{"formula": "wurtzite Al₀.₇₅Sc₀.₂₅N containing 8.33 at.% gallium relative to total cations", "case": "(0001) layer biaxially strained by 0%, one Al₃₂Sc₁₂Ga₄N₄₈ quasirandom cell, no configurational averaging", "xc": "r2SCAN+rVV10", "effective coordination number of Al": 4.0, "mean bond length of Al [Å]": 1.901, "effective coordination number of Ga": 4.0, "mean bond length of Ga [Å]": 1.956, "effective coordination number of Sc": 4.0, "mean bond length of Sc [Å]": 2.073}
{"formula": "aluminum–germanium co-doped tetragonal HfO₂ (P42/nmc), on 12.5% and 6.25% of cation sites respectively, with 3.12% of O sites vacant as compensation", "case": "cell and ions relaxed to zero stress, single Hf₂₆Al₄Ge₂O₆₂ SQS cell", "xc": "r2SCAN+rVV10", "remark": "the tetragonal cell is distorted, and is tetragonal only on average", "effective coordination number of Al": 4.4, "mean bond length of Al [Å]": 1.827, "effective coordination number of Hf": 6.5, "mean bond length of Hf [Å]": 2.125, "effective coordination number of Ge": 4.5, "mean bond length of Ge [Å]": 1.821}
{"formula": "La-doped layered hexagonal AlN (8.33% of cation sites, layers held flat)", "case": "cell and ions relaxed to zero stress, single Al₄₄La₄N₄₈ SQS cell", "xc": "r2SCAN+rVV10", "effective coordination number of Al": 4.3, "mean bond length of Al [Å]": 1.946, "effective coordination number of La": 4.9, "mean bond length of La [Å]": 2.323, "effective coordination number of N": 4.0, "mean bond length of N [Å]": 1.949}
{"formula": "layer-ordered wurtzite AlN with La on 16.7% of cation sites, filling one basal plane after the next adjacent one", "case": "supercell of Al₄₀La₈N₄₈, σij = 0 for all components", "xc": "r2SCAN+rVV10", "effective coordination number of Al": 3.9, "mean bond length of Al [Å]": 1.919, "effective coordination number of La": 3.7, "mean bond length of La [Å]": 2.258, "effective coordination number of N": 3.6, "mean bond length of N [Å]": 1.937}
{"formula": "(Li, Ta)-codoped w-AlN with Li on 16.7% and Ta on 16.7% of cation sites", "case": "cell and ions relaxed to zero stress, single Al₃₂Li₈Ta₈N₄₈ SQS cell", "xc": "r2SCAN+rVV10", "effective coordination number of Al": 3.9, "mean bond length of Al [Å]": 1.888, "effective coordination number of Li": 3.8, "mean bond length of Li [Å]": 2.028, "effective coordination number of Ta": 4.0, "mean bond length of Ta [Å]": 1.967}
{"formula": "charge-compensated Al-doped tetragonal Hf₀.₅Zr₀.₅O₂ (P42/nmc) with Al on 6.25% of cation sites and vacancies on 1.56% of O sites", "case": "epitaxial constraint: polar phase (001), biaxial strain -1%, orientation of lowest energy for this phase, 1 SQS, Hf₁₅Zr₁₅Al₂O₆₃", "xc": "r2SCAN+rVV10", "effective coordination number of Al": 4.0, "mean bond length of Al [Å]": 1.810, "effective coordination number of Hf": 6.2, "mean bond length of Hf [Å]": 2.111, "effective coordination number of Zr": 6.7, "mean bond length of Zr [Å]": 2.145}
{"formula": "wurtzite AlN co-doped with Be on 4.17% of cation sites and O on 4.17% of anion sites", "case": "cell and ions relaxed to zero stress, single Al₄₆Be₂N₄₆O₂ SQS cell", "xc": "r2SCAN+rVV10", "effective coordination number of Al": 4.0, "mean bond length of Al [Å]": 1.884, "effective coordination number of Be": 3.0, "mean bond length of Be [Å]": 1.717, "effective coordination number of N": 4.0, "mean bond length of N [Å]": 1.878}
{"formula": "anatase-type TiO₂ with Ti-site co-doping by 1 Al and 1 Ta per 16 formula units", "case": "stress-free Pmm2 phase, lowest-energy configuration sampled", "xc": "r2SCAN+rVV10", "remark": "not checked against measurements", "effective coordination number of Al": 6, "largest displacement of Al from its ideal site [Å]": 0.01, "mean bond length of Ta [Å]": 1.968, "shortest bond of Ta [Å]": 1.952, "effective coordination number of Ta": 6, "largest displacement of Ta from its ideal site [Å]": 0.01}
{"formula": "ZB AlN containing hafnium dopants on 6.25% of cation sites and compensating cation vacancies at a site fraction of 2.08%", "case": "cell and ions relaxed to zero stress, single Al₄₄Hf₃N₄₈ SQS cell", "xc": "r2SCAN+rVV10", "effective coordination number of Al": 4.0, "mean bond length of Al [Å]": 1.894, "effective coordination number of Hf": 3.9, "mean bond length of Hf [Å]": 2.025, "effective coordination number of N": 3.9, "mean bond length of N [Å]": 1.900}
{"formula": "zinc blende AlN with Be on 12.5% of the cation sites and compensating vacancies on 4.17% of the N sites", "case": "stress-free, one quasi-random Al42Be6N46 cell", "xc": "r2SCAN+rVV10", "effective coordination number of Al": 3.9, "mean bond length of Al [Å]": 1.881, "effective coordination number of Be": 3.3, "mean bond length of Be [Å]": 1.737, "effective coordination number of N": 3.9, "mean bond length of N [Å]": 1.860}
{"formula": "monoclinic (P21/c) HfO2 with Al on 12.5% of the cation sites and compensating vacancies on 3.12% of the O sites, with the dopants filling adjacent cation planes in turn, normal to the polar phase's a axis", "case": "supercell of Hf₂₈Al₄O₆₂, σij = 0 for all components", "xc": "r2SCAN+rVV10", "effective coordination number of Al": 5.2, "mean bond length of Al [Å]": 1.909, "effective coordination number of Hf": 6.6, "mean bond length of Hf [Å]": 2.118, "effective coordination number of O": 3.3, "mean bond length of O [Å]": 2.088}
{"formula": "(Mg, V)-codoped AlN in the rocksalt structure (33.3% and 16.7% of cation sites, respectively)", "case": "cell and ions relaxed to zero stress, single Al₂₄Mg₁₆V₈N₄₈ SQS cell", "xc": "r2SCAN+rVV10", "effective coordination number of Al": 5.6, "mean bond length of Al [Å]": 2.034, "effective coordination number of V": 4.4, "mean bond length of V [Å]": 1.907, "effective coordination number of Mg": 5.9, "mean bond length of Mg [Å]": 2.132}
{"formula": "charge-compensated Al-doped tetragonal ZrO₂ (P42/nmc) with Al on 6.25% of cation sites and vacancies on 1.56% of O sites", "case": "epitaxial constraint: polar phase (111), biaxial strain -3%, orientation of lowest energy for this phase, 1 SQS, Zr₃₀Al₂O₆₃", "xc": "r2SCAN+rVV10", "effective coordination number of Al": 4.1, "mean bond length of Al [Å]": 1.828, "effective coordination number of Zr": 6.5, "mean bond length of Zr [Å]": 2.137, "effective coordination number of O": 3.2, "mean bond length of O [Å]": 2.113}
{"formula": "Sc-doped layered hexagonal AlN (50% of cation sites, layers held flat)", "case": "epitaxial constraint: wurtzite-phase (0001), biaxial strain +2%, single quasirandom configuration, Al₂₄Sc₂₄N₄₈", "xc": "r2SCAN+rVV10", "effective coordination number of Al": 4.3, "mean bond length of Al [Å]": 1.963, "effective coordination number of Sc": 4.8, "mean bond length of Sc [Å]": 2.111, "effective coordination number of N": 4.4, "mean bond length of N [Å]": 2.029}
{"formula": "polar orthorhombic (Pca2_1) ZrO₂, Al on 6.25% of cation sites, compensating O vacancies on 1.56% of O sites, uncompensated O vacancies on 3.12% of O sites", "case": "cell and ions relaxed to zero stress, single Zr₃₀Al₂O₆₁ SQS cell", "xc": "r2SCAN+rVV10", "effective coordination number of Al": 5.0, "mean bond length of Al [Å]": 1.888, "effective coordination number of Zr": 6.4, "mean bond length of Zr [Å]": 2.139, "effective coordination number of O": 3.3, "mean bond length of O [Å]": 2.117}
{"formula": "h-AlN (layers fixed flat) with 25% In on the cation sublattice in fully substituted c-axis columns", "case": "supercell of Al₃₆In₁₂N₄₈, σij = 0 for all components", "xc": "r2SCAN+rVV10", "effective coordination number of Al": 4.1, "mean bond length of Al [Å]": 1.950, "effective coordination number of In": 4.9, "mean bond length of In [Å]": 2.153, "effective coordination number of N": 4.1, "mean bond length of N [Å]": 1.990}
{"formula": "wurtzite AlN with Sc on 25% of the cation sites, with the dopants filling whole columns along c", "case": "stress-free, Al36Sc12N48 cell", "xc": "r2SCAN+rVV10", "effective coordination number of Al": 4.0, "mean bond length of Al [Å]": 1.900, "effective coordination number of Sc": 4.0, "mean bond length of Sc [Å]": 2.075, "effective coordination number of N": 3.8, "mean bond length of N [Å]": 1.929}
{"formula": "magnesium and tin co-doped AlN, hexagonal BN-like polymorph with planarity enforced, 12.5% and 12.5% of cation sites respectively", "case": "cell and ions relaxed to zero stress, single Al₃₆Mg₆Sn₆N₄₈ SQS cell", "xc": "r2SCAN+rVV10", "effective coordination number of Al": 4.4, "mean bond length of Al [Å]": 1.951, "effective coordination number of Sn": 4.7, "mean bond length of Sn [Å]": 2.079, "effective coordination number of Mg": 4.8, "mean bond length of Mg [Å]": 2.095}
{"formula": "(Sr, Si)-codoped w-AlN with Sr on 8.33% and Si on 8.33% of cation sites", "case": "cell and ions relaxed to zero stress, single Al₄₀Sr₄Si₄N₄₈ SQS cell", "xc": "r2SCAN+rVV10", "effective coordination number of Al": 3.9, "mean bond length of Al [Å]": 1.897, "effective coordination number of Sr": 4.1, "mean bond length of Sr [Å]": 2.345, "effective coordination number of Si": 3.9, "mean bond length of Si [Å]": 1.789}
{"formula": "indium-doped zinc blende Al₀.₈₃Sc₀.₁₇N, 8.33 at.% on the cation sublattice", "case": "cell and ions relaxed to zero stress, single Al₃₆Sc₈In₄N₄₈ SQS cell", "xc": "r2SCAN+rVV10", "effective coordination number of Al": 4.0, "mean bond length of Al [Å]": 1.905, "effective coordination number of Sc": 4.0, "mean bond length of Sc [Å]": 2.066, "effective coordination number of In": 4.0, "mean bond length of In [Å]": 2.124}
{"formula": "wurtzite AlN with Gd on 8.33% of the cation sites", "case": "(0001) film at 0% biaxial strain, one quasi-random Al44Gd4N48 cell", "xc": "r2SCAN+rVV10", "effective coordination number of Al": 4.0, "mean bond length of Al [Å]": 1.900, "effective coordination number of Gd": 4.1, "mean bond length of Gd [Å]": 2.219, "effective coordination number of N": 3.8, "mean bond length of N [Å]": 1.907}
{"formula": "(Mg, Hf)-codoped AlN in the rocksalt structure (16.7% and 16.7% of cation sites, respectively)", "case": "cell and ions relaxed to zero stress, single Al₃₂Mg₈Hf₈N₄₈ SQS cell", "xc": "r2SCAN+rVV10", "effective coordination number of Al": 5.8, "mean bond length of Al [Å]": 2.058, "effective coordination number of Hf": 5.9, "mean bond length of Hf [Å]": 2.145, "effective coordination number of Mg": 5.8, "mean bond length of Mg [Å]": 2.145}
{"formula": "AlN with 12.5% cation-site Hf doping compensated by 4.17% cation-site vacancies in the layered-hexagonal (h-BN-type) phase, layers held planar", "case": "cell and ions relaxed to zero stress, single Al₄₀Hf₆N₄₈ SQS cell", "xc": "r2SCAN+rVV10", "effective coordination number of Al": 4.5, "mean bond length of Al [Å]": 1.948, "effective coordination number of Hf": 4.8, "mean bond length of Hf [Å]": 2.071, "effective coordination number of N": 4.3, "mean bond length of N [Å]": 1.963}
{"formula": "B-doped layered hexagonal Al₀.₆₇Sc₀.₃₃N (16.7% of cation sites, layers held flat)", "case": "epitaxial constraint: wurtzite-phase (0001), biaxial strain +3%, single quasirandom configuration, Al₂₄Sc₁₆B₈N₄₈", "xc": "r2SCAN+rVV10", "effective coordination number of Al": 3.8, "mean bond length of Al [Å]": 1.915, "effective coordination number of Sc": 4.5, "mean bond length of Sc [Å]": 2.112, "effective coordination number of B": 2.4, "mean bond length of B [Å]": 1.419}
{"formula": "(Ca, V)-codoped AlN in the rocksalt structure (16.7% and 8.33% of cation sites, respectively)", "case": "cell and ions relaxed to zero stress, single Al₃₆Ca₈V₄N₄₈ SQS cell", "xc": "r2SCAN+rVV10", "effective coordination number of Al": 5.2, "mean bond length of Al [Å]": 2.026, "effective coordination number of V": 4.4, "mean bond length of V [Å]": 1.916, "effective coordination number of Ca": 5.8, "mean bond length of Ca [Å]": 2.286}
{"formula": "gallium-doped zinc blende Al₀.₈₃Sc₀.₁₇N, 8.33 at.% on the cation sublattice", "case": "cell and ions relaxed to zero stress, single Al₃₆Sc₈Ga₄N₄₈ SQS cell", "xc": "r2SCAN+rVV10", "effective coordination number of Al": 4.0, "mean bond length of Al [Å]": 1.901, "effective coordination number of Sc": 4.0, "mean bond length of Sc [Å]": 2.061, "effective coordination number of Ga": 4.0, "mean bond length of Ga [Å]": 1.956}
{"formula": "wurtzite AlN containing 8.33 at.% yttrium relative to total cations", "case": "(0001) layer biaxially strained by +1%, one Al₄₄Y₄N₄₈ quasirandom cell, no configurational averaging", "xc": "r2SCAN+rVV10", "effective coordination number of Al": 4.0, "mean bond length of Al [Å]": 1.908, "effective coordination number of Y": 4.1, "mean bond length of Y [Å]": 2.204, "effective coordination number of N": 3.8, "mean bond length of N [Å]": 1.915}
{"formula": "layered hexagonal Al₀.₇₅Sc₀.₂₅N (layers constrained to be planar) co-doped with 4.17% Zn on the cation sublattice and 4.17% O on the anion sublattice", "case": "cell and ions relaxed to zero stress, single Al₃₄Sc₁₂Zn₂N₄₆O₂ SQS cell", "xc": "r2SCAN+rVV10", "effective coordination number of Al": 4.5, "mean bond length of Al [Å]": 1.964, "effective coordination number of Sc": 4.9, "mean bond length of Sc [Å]": 2.101, "effective coordination number of Zn": 4.6, "mean bond length of Zn [Å]": 2.068}
{"formula": "zinc and tantalum co-doped AlN, hexagonal BN-like polymorph with planarity enforced, 8.33% and 4.17% of cation sites respectively", "case": "cell and ions relaxed to zero stress, single Al₄₂Zn₄Ta₂N₄₈ SQS cell", "xc": "r2SCAN+rVV10", "effective coordination number of Al": 4.6, "mean bond length of Al [Å]": 1.946, "effective coordination number of Zn": 4.6, "mean bond length of Zn [Å]": 2.067, "effective coordination number of Ta": 4.7, "mean bond length of Ta [Å]": 1.991}
{"formula": "Al,Ge-codoped m-ZrO₂ (P21/c), 12.5% Al and 6.25% Ge per cation site, compensating V_O on 3.12% of O sites", "case": "cell and ions relaxed to zero stress, single Zr₂₆Al₄Ge₂O₆₂ SQS cell", "xc": "r2SCAN+rVV10", "effective coordination number of Al": 5.0, "mean bond length of Al [Å]": 1.886, "effective coordination number of Zr": 6.3, "mean bond length of Zr [Å]": 2.122, "effective coordination number of Ge": 4.9, "mean bond length of Ge [Å]": 1.861}
{"formula": "Al-Ta co-doped m-HfO₂ (P21/c), 6.25 cat% Al and 6.25 cat% Ta", "case": "cell and ions relaxed to zero stress, single Hf₂₈Al₂Ta₂O₆₄ SQS cell", "xc": "r2SCAN+rVV10", "effective coordination number of Al": 5.4, "mean bond length of Al [Å]": 1.948, "effective coordination number of Hf": 6.6, "mean bond length of Hf [Å]": 2.119, "effective coordination number of Ta": 6.6, "mean bond length of Ta [Å]": 2.038}
{"formula": "calcium and tantalum co-doped AlN, hexagonal BN-like polymorph with planarity enforced, 16.7% and 8.33% of cation sites respectively", "case": "cell and ions relaxed to zero stress, single Al₃₆Ca₈Ta₄N₄₈ SQS cell", "xc": "r2SCAN+rVV10", "effective coordination number of Al": 4.4, "mean bond length of Al [Å]": 1.967, "effective coordination number of Ca": 4.8, "mean bond length of Ca [Å]": 2.238, "effective coordination number of Ta": 4.6, "mean bond length of Ta [Å]": 2.013}